DFT results

With rev-vdW-DF2, we obtain for rhombohedral WSiC₂ (R3m, no. 160) an electronic density of states near the Fermi level (within about 0.2 eV) of 0.391 states/eV per atom and an average band velocity magnitude at EF of 3.453 10⁵ m/s. Calculations on the monoclinic W₂MoSi₆(100) surface (C2/m, no. 12) (film thickness 15.6 Å) with DFT-r2SCAN yield an electronic density of states near the Fermi level (within about 0.2 eV) of 0.235 states/eV per atom. With DFT-PBEsol, we obtain for the (110) surface of Ti (Fm-3m) (10.0 Å film) an electronic density of states near the Fermi level (within about 0.2 eV) of 1.636 states/eV per atom. With DFT (LDA), we obtain for a (110) slab of osbornite (titanium(III) nitride) (film thickness 10.5 Å) an electronic density of states near the Fermi level (within about 0.2 eV) of 0.471 states/eV per atom.